splitting of surface-bound HI into hydrogen and iodine adatoms on the (111) face of iridium precovered with 13.6 fluorine atoms per square nanometer, 1.03 nm² cell by r2SCAN+rVV10//rev-vdW-DF2 (remark: not checked against measurements; an adsorbed state may be short-lived) → energy of reaction with all species adsorbed separately -0.56 eV
hfac* + NH₃* → Hhfac* + NH₂* on Rh(100), Hhfac: hexafluoroacetylacetone (enol), hfac: hexafluoroacetylacetonate by optB88-vdW//rev-vdW-DF2 (remark: not checked against measurements) → energy of reaction with all species adsorbed separately -0.14 eV